a-InGaZnO<sub>4</sub> model prepared by cooling at 270 K/ps, Zn atom (bonded to 5 O; to 3 O without the defect; 2.26 Å from the defect) at an O vacancy with one H 4.6 Å away (charge +1; as H on metal; the missing O was bonded to 1 In and 3 Zn; the metals nearest to the vacant site are Zn at 1.9 Å, Zn at 2.3 Å, In at 2.6 Å, Zn at 2.9 Å and Ga at 3.2 Å); r²SCAN (remark: such values missed their lab check; a learned potential made the glass; includes a lasting rearrangement of the glass); ⁶⁷Zn NQCC (C_Q): 28.1 MHz; EFG asymmetry parameter η: 0.57
amorphous indium zinc oxide with an atomic In:Zn ratio of 1:2, Zn atom (bonded to 4 O at 1.94 to 2.07 Å), no defects, quench #7; LAK on r2SCAN geometries (remark: such values missed their lab check; a learned potential made the glass); ⁶⁷Zn NQCC (C_Q): 12.8 MHz
In-Ga-Zn oxide (amorphous, 2:1:3 metal atomic ratio), Zn atom (bonded to 4 O; 3.57 Å from the defect) at an O vacancy holding one H (charge +1; as H on metal; the missing O was bonded to 1 In, 1 Ga and 2 Zn; nearest metals Zn at 1.8 Å, Zn at 1.9 Å, In at 2.2 Å, Ga at 2.3 Å and Zn at 3.4 Å); HSE06 on r2SCAN geometries (remark: such values missed their lab check; a learned potential made the glass); ⁶⁷Zn NQCC (C_Q): -20.7 MHz
amorphous In-Ga-Zn oxide (In:Ga:Zn = 1:4:1), Zn atom (neighbours O at 1.88, 1.89, 2.06 and 2.49 Å; nearest metal Ga at 2.92 Å; 2.95 Å from the defect) at interstitial H (charge +1; as a hydroxyl; nearest metals Ga at 2.3 Å, Ga at 2.6 Å, In at 2.7 Å, Zn at 3.0 Å and Ga at 3.2 Å); LAK on r2SCAN geometries (remark: such values missed their lab check; a learned potential made the glass; the sign means little, as η is near 1); ⁶⁷Zn NQCC (C_Q): 44.4 MHz; EFG asymmetry parameter η: 0.92
In-Ga-Zn oxide (amorphous, 5:1:3 metal atomic ratio), Zn atom (bonded to 4 O; 3.04 Å from the defect) at interstitial H (charge +1; as a hydroxyl; nearest metals Zn at 2.3 Å, Zn at 2.4 Å, Zn at 2.6 Å, In at 2.8 Å and Zn at 3.0 Å); HSE06 on r2SCAN geometries (remark: such values missed their lab check; a learned potential made the glass; the sign means little, as η is near 1); ⁶⁷Zn NQCC (C_Q): -14.0 MHz
In-Ga-Zn oxide (amorphous, 3:2:1 metal atomic ratio), Zn atom (bonded to 5 O; 3.73 Å from the defect) at interstitial H (charge -1; as H on metal; nearest metals Ga at 1.6 Å, Zn at 1.8 Å, Ga at 2.9 Å, Ga at 3.2 Å and In at 3.4 Å); r²SCAN (remark: such values missed their lab check; a learned potential made the glass; usually not the lowest form at this charge); ⁶⁷Zn NQCC (C_Q): 22.2 MHz; EFG asymmetry parameter η: 0.46
In-Ga-Zn oxide (amorphous, 3:1:1 metal atomic ratio), Zn atom (bonded to 3 O; to 4 O without the defect; 3.47 Å from the defect) at an O vacancy (charge 0; the missing O was bonded to 2 In and 1 Ga; nearest metals In at 1.4 Å, Ga at 1.8 Å, In at 2.9 Å, In at 3.3 Å and Zn at 3.5 Å); HSE06 on r2SCAN geometries (remark: such values missed their lab check; a learned potential made the glass; includes a lasting rearrangement of the glass); ⁶⁷Zn NQCC (C_Q): 45.9 MHz
In-Ga-Zn oxide (amorphous, 1:3:6 metal atomic ratio), Zn atom (bonded to 4 O; 3.45 Å from the defect) at an O vacancy holding one H (charge -1; as H on metal; the missing O was bonded to 1 Ga and 3 Zn; nearest metals Ga at 1.8 Å, Zn at 2.0 Å, Zn at 2.0 Å, Zn at 2.6 Å and In at 3.3 Å); LAK on r2SCAN geometries (remark: such values missed their lab check; a learned potential made the glass; it may ionize in a larger cell; metals trap two of the electrons, and in HSE06 such forms are almost never as stable as charge +1); ⁶⁷Zn NQCC (C_Q): 23.3 MHz
amorphous Ga-Zn oxide (Ga:Zn = 1:5), Zn atom (bonded to 4 O at 1.90 to 2.03 Å) (the higher in coupling of 2 such), defect-free, quenched sample 4; LAK on r2SCAN geometries (remark: such values missed their lab check; a learned potential made the glass); ⁶⁷Zn NQCC (C_Q): 18.2 MHz
amorphous In-Zn oxide (In:Zn = 1:3), Zn atom (bonded to 4 O; 2.72 Å from the defect) at interstitial H (charge -1; as a hydroxyl; nearest metals In at 2.5 Å, Zn at 2.5 Å, Zn at 2.6 Å, Zn at 2.6 Å and Zn at 2.7 Å); r²SCAN (remark: such values missed their lab check; a learned potential made the glass; it may ionize in a larger cell; metals trap two of the electrons, and in HSE06 such forms are almost never as stable as charge +1; includes a lasting rearrangement of the glass); ⁶⁷Zn NQCC (C_Q): 20.0 MHz; EFG asymmetry parameter η: 0.63
amorphous indium zinc oxide with an atomic In:Zn ratio of 1:5, Zn atom (bonded to 4 O; 3.13 Å from the defect) at an O vacancy holding one H (charge -1; as H on metal; the missing O was bonded to 4 Zn; nearest metals Zn at 1.9 Å, Zn at 1.9 Å, Zn at 2.0 Å, Zn at 2.5 Å and In at 3.0 Å); r²SCAN (remark: such values missed their lab check; a learned potential made the glass; it may ionize in a larger cell; metals trap two of the electrons, and in HSE06 such forms are almost never as stable as charge +1); ⁶⁷Zn NQCC (C_Q): 17.5 MHz; EFG asymmetry parameter η: 0.86
In-Ga-Zn oxide (amorphous, 2:3:1 metal atomic ratio), Zn atom (bonded to 5 O; 3.64 Å from the defect) at an O vacancy (charge 0; the missing O was bonded to 3 In; nearest metals In at 1.8 Å, In at 2.0 Å, In at 2.5 Å, Zn at 3.4 Å and Ga at 3.5 Å); r²SCAN (remark: such values missed their lab check; a learned potential made the glass); ⁶⁷Zn NQCC (C_Q): 9.0 MHz; EFG asymmetry parameter η: 0.84
In-Ga-Zn oxide (amorphous, 5:1:6 metal atomic ratio), Zn atom (bonded to 3 O; to 4 O without the defect; 1.66 Å from the defect) at an O vacancy (charge 0; the missing O was bonded to 1 In, 1 Ga and 2 Zn; nearest metals Ga at 1.4 Å, Zn at 1.6 Å, Zn at 1.7 Å, In at 2.7 Å and Zn at 3.3 Å); r²SCAN (remark: such values missed their lab check; a learned potential made the glass); ⁶⁷Zn NQCC (C_Q): 14.9 MHz; EFG asymmetry parameter η: 0.56
amorphous gallium zinc oxide with an atomic Ga:Zn ratio of 1:1, Zn atom (bonded to 4 O; 3.64 Å from the defect) at an O vacancy holding two H (charge +2; as one H on metal and a hydroxyl; the missing O was bonded to 2 Ga and 1 Zn; nearest metals Ga at 1.7 Å, Ga at 1.9 Å, Zn at 2.3 Å, Zn at 2.7 Å and Ga at 3.4 Å); HSE06 on r2SCAN geometries (remark: such values missed their lab check; a learned potential made the glass; the sign means little, as η is near 1); ⁶⁷Zn NQCC (C_Q): 24.4 MHz
amorphous gallium zinc oxide with an atomic Ga:Zn ratio of 2:1, Zn atom (bonded to 3 O; to 4 O without the defect; 3.65 Å from the defect) at interstitial H (charge -1; as H on metal; nearest metals Ga at 1.5 Å, Zn at 2.2 Å, Ga at 2.7 Å, Ga at 3.2 Å and Zn at 3.7 Å); HSE06 on r2SCAN geometries (remark: such values missed their lab check; a learned potential made the glass; usually not the lowest form at this charge); ⁶⁷Zn NQCC (C_Q): 49.9 MHz
amorphous In-Ga-Zn oxide (In:Ga:Zn = 10:1:1), Zn atom (bonded to 4 O at 1.93 to 2.19 Å), defect-free, quenched sample 7; r2SCAN with semicore states (remark: such values missed their lab check; a learned potential made the glass); ⁶⁷Zn NQCC (C_Q): 27.2 MHz